KPtGa2 (space group P21/c); r2SCAN+rVV10; total magnetic moment per atom: 0.0 μ_B/atom
PaRu2Al (space group Fm-3m); r2SCAN; V/N: 17 A^3/atom
Mg4NiV3P16O48 (space group P-1); r2SCAN+U; density ρ: 3.03 g/cm³; energy above the lowest-energy combination of other phases: 7 meV atom⁻¹
HgBeTe2 (space group Pna21); r2SCAN+rVV10; elastic shear modulus: 24 GPa; Young's modulus E: 63 GPa
TaMo3N6 (space group P63/mcm); r2SCAN; formation energy: -0.8 eV/atom
Mg3Ta4O12F2 (space group C2/c); r2SCAN; bulk elastic modulus: 143 GPa
CaSc2Pt3 (space group P4/mmm); r2SCAN; density ρ: 10.52 g/cm³; energy above the lowest-energy combination of other phases: -3 meV atom⁻¹; cohesive energy of the solid: 5.75 eV/atom; D(E_F): 0.50 per eV per atom
Bi2Sb2Te3 (space group R-3m); r2SCAN+rVV10; elastic shear modulus: 20.7 GPa; Young's modulus E: 51.9 GPa